DFT results

Crystal & Space group & Functional & Birefringence in HSE06 & Refractive index in HSE06 \\
\hline
InTeSe & P21/c & HSE06, on the structure from r²SCAN+rVV10, of the electrons alone, at long wavelengths & 1.085 & 3.399 \\